First-principles data

Ge7Sb in R3m by HSE06 hybrid DFT (remark: doubtful: the cell and its end members may not have kept one structure) → mixing enthalpy (reference states: Sb and Ge, both in space group R-3m) 55.12 meV atom⁻¹